Calculated properties

At the PBEsol+D3 level, AlInGa4Te3S3 (Cm) shows a CBM effective mass of 0.30 m0.
According to HISS, a sheet of HfSnPtSe6 (R3) (2 layers) has a CBM effective mass of 1.32 m0.
According to DFT-r2SCAN, SrMgZn3O5 (#8) has a CBM effective mass of 0.29 m0.
According to r2SCAN+D3(BJ)-ATM, Mg3CdSe4 (#215) has a CBM effective mass of 0.20 m0.
At the DFT-r2SCAN level, SrInGaO4 (Imma) shows a CBM effective mass of 0.30 m0.
At the vdW-DF3-opt2 level, Cs3VO2S2 (#44) shows a CBM effective mass of 1.58 m0.
At the DFT-PBEsol level, LiBa2Sr2Bi3O12 (Fmmm) shows a CBM effective mass of 0.27 m0.
At the r2SCAN+rVV10 level, CaCu3Si3GeO12 (#148) (remark: doubtful) shows a CBM effective mass of 5.92 m0.
At the DFT-r2SCAN level, Al5GaP4As2 (Cm) (remark: doubtful) shows a CBM effective mass of 0.33 m0.
According to DFT-r2SCAN, BaPbMgN6Ge6O6 (#146) has a CBM effective mass of 1.24 m0.
At the DFT-PBEsol level, Cd2Al8Sb2AsP5Se2 (#6) (remark: doubtful) shows a CBM effective mass of 0.37 m0.
According to GLLB-SC, Sr3STeSe (#10) (remark: doubtful) has a CBM effective mass of 0.41 m0.
At the DFT-HSE06 level, CaPb2SnS4 (P2/m) (remark: doubtful) shows a CBM effective mass of 0.15 m0.
According to SG4, Sr4Po3S (#221) has a CBM effective mass of 0.34 m0.
According to rVV10, a two-dimensional crystal of HfPt2S6 (#148) (3 ML) has a CBM effective mass of 1.06 m0.
At the revTPSS level, Cs2LiSb (#63) shows a CBM effective mass of 0.20 m0.
At the DFT (LDA) level, MgCd3SSe3 (#8) shows a CBM effective mass of 0.09 m0.
According to DFT-r2SCAN, Ca2MgWN4 (#31) has a CBM effective mass of 1.27 m0.
According to r2SCAN+D3(BJ), Bi2S2Te (R3m) has a CBM effective mass of 0.24 m0.
At the HISS level, Mo5S7SeTe2 (#8) shows a CBM effective mass of 0.63 m0.
According to BEEF-vdW, Cs4Mg2SnSi (#38) has a CBM effective mass of 0.16 m0.
At the GAM level, a two-dimensional crystal of PtOF2 (#29) (2 ML) shows a CBM effective mass of 1.85 m0.
According to DFT-r2SCAN, Cd2HgS2Se (#44) has a CBM effective mass of 0.08 m0.
At the DFT (LDA) level, a two-dimensional crystal of Ca2HgBr6 (#12) (2 ML) shows a CBM effective mass of 0.48 m0.